Computed values

rev-vdW-DF2 run on reaction Ru(Me-amd)2(CO)2* → Ru(Me-amd)2(CO)* + CO* on Ru(0001), Me-amd: N,N'-dimethylacetamidinate finished: breaking Ru-C bond distance at the TS = 2.44 Å, ν‡ (magnitude of the imaginary frequency, fixed slab) = 124 cm-1, q_ads(TS), net Bader charge = -0.86 e, zero-point energy correction to the forward activation energy = -0.01 eV